Simulation summary

near-interface oxygen vacancy in the a-HfO2/a-In2O3 stack with 2 Al substituted for 2 Hf next to the vacancy, 2.0 angstroms inside the HfO2 (amorphous) from interface 1
functional: TASK
remark: one site in one model; the defect moves or rebonds away from this site; a nearby site is lower; a lower state of another sort isn't counted; includes a wider rearrangement of the stack; involves a charge at which the stack's own anions bond to each other; the same calculation in HSE06 missed its lab check
(+2/0) charge transition level above the a-In2O3 VBM: 0.66 eV